Computed values

The initial uptake of tricarbonyl(trimethylenemethane)ruthenium with no inhibitor on Si(100)-(2×1), with one NH2 and one H on each dimer, and every NH2 on the same side of the row versus amorphous SiO2 with 4.1 OH per nm² (precursor at 10 Pa) was studied in transition-state theory on rev-vdW-DF2//r2SCAN+rVV10 (no better than guessing on published processes) (remark: this method missed its lab check on sticking probabilities; first steps on ideal surfaces, not a film's selectivity; one patch of a glass that a learned potential made; the limits are for a further step that takes 1 s or no time; the reference surface relaxed to a lower form; the slab has a lower form; this approach missed its lab check on selectivity), where its decimal logarithm of the nitrided Si over SiO2 uptake rate ratio, lower bound, at 150 °C equals -10.7, its decimal logarithm of the nitrided Si over SiO2 uptake rate ratio, lower bound, at 250 °C equals -8.5, its decimal logarithm of the nitrided Si over SiO2 uptake rate ratio, lower bound, at 350 °C equals -6.9, its upper limit of log10 of the uptake rate on nitrided Si over that on SiO2 at 150 °C equals -4.6, its upper limit of log10 of the uptake rate on nitrided Si over that on SiO2 at 250 °C equals -1.5 and its upper limit of log10 of the uptake rate on nitrided Si over that on SiO2 at 350 °C equals 0.8.